Calculated properties

When the (221) surface of NaIn3 in Pm-3m is calculated with r2SCAN, the WF is 3.50 eV.
We ran r2SCAN on the K2NiF4-type C2S(114) surface and found that its specific surface energy is 1.12 J/m².
We ran HSE06+D3 on NbSeO4 in #1 and found that its magnetic moment per atom is 0.00 μB per atom.
When the LaCoGe2(131) surface in #63 is calculated with r2SCAN, the WF is 3.68 eV.
When the Cu2RhIrRe2S8(001) surface in #2 is calculated with r2SCAN (remark: may be polar), the specific surface energy is 0.40 J/m².
When CrPoAt in P21/m is calculated with r2SCAN+rVV10, the V/N is 32.3 Å^3/atom.
When BeIn2GeSb4 in #82 is calculated with r2SCAN, the calculated minimum direct band gap is 0.39 eV.
We ran HSE06 on HgI2 (mercury(II) iodide) in #164 and found that its calculated minimum direct band gap is 2.41 eV. Experimentally, HgI2 (red tetragonal, P42/nmc) has a band gap of 2.1 eV (300 K).
We ran r2SCAN on Zr2MoAl in Fm-3m and found that its V/N is 19.1 Å^3/atom.
When Ge2IrO6 in #136 is calculated with r2SCAN, the ρ_calc is 8.14 g/cm3, the formation energy with respect to competing phases is 52 meV/atom and the E_coh per atom is 5.02 eV per atom.
We ran r2SCAN on the NaOsO3(0001) surface in #148 and found that its specific surface energy is 0.35 J/m².
We ran r2SCAN on lithium oxybromide antiperovskite and found that its formation energy from the elements is -1.85 eV per atom.
When Zr2Co2Cd in P4/mbm is calculated with r2SCAN, the B0 is 119 GPa.
We ran r2SCAN+rVV10 on V2AsSe in #187 and found that its maximum local moment m_max is 1.94 Bohr magnetons, its saturation magnetisation μ_0M_s is 0.00 T and its energy advantage of parallel spin alignment over the best alternative arrangement is -143 meV per magnetic atom.
When LaAu3C3 in #164 is calculated with r2SCAN, the ρ_calc is 10.42 g/cm3, the formation energy with respect to competing phases is 63 meV/atom, the E_coh per atom is 5.67 eV per atom and the electronic density of states at the Fermi level N(EF) is 0.25 per eV per atom.
When the Li2Mn2GeO5(110) surface in #36 is calculated with r2SCAN, the specific surface energy is 0.85 J/m².